DFT results

With LDA on r²SCAN+rVV10 geometries, we obtain for the Mo/o-Hf0.5Zr0.5O2/Mo stack in short circuit ((001)-oriented Pca2_1 film, (110)-oriented metal) (8 cation monolayers of ordered alloy strained +2% biaxially, misfit taken up by straining the bcc Mo, atomically abrupt interfaces, no domain walls, polarization referred to the cubic fluorite structure) (remark: the same calculation in r2SCAN+rVV10 missed its lab check; includes any change in the interface's bonding) a change in electron Schottky barrier height on polarization reversal (P away from minus toward the electrode) of 0.09 eV.